PBEsol predicts that Ga3BP3Sb [Amm2] has a largest normal-mode wavenumber at the simulation cell's Brillouin-zone center of 619.0 1/cm.